crystal & symmetry & case & method & d$_{min}$(Cl-Cu) [Å] & off-centre shift of chlorine relative to its lattice site [Å] \\
\hline
Cu & Fm-3m & Ru-Cl pair (Ru on Cu's site and Cl on Cu's site), 108-site supercell, 3.86 Å apart, on lattice sites 3.57 Å apart, sharing 4 host neighbours & DFT-r2SCAN & 2.46 & 0.25 \\